Calculated properties

- Sc2ZrCo (space group Pnma): r²SCAN relative spread of the superconducting gap over the Fermi surface (r2SCAN, with any SOC correction) 67 %, clean-limit London penetration depth (r2SCAN, with any spin-orbit correction) 133 nm, r2SCAN superconducting coherence length in the clean limit, including any spin-orbit correction 29 nm, r2SCAN λ⟨ω²⟩ with spin-orbit correction where applied 155 meV², Allen-Dynes logarithmic average frequency ω_ln (r2SCAN, any SOC correction included) 10.8 meV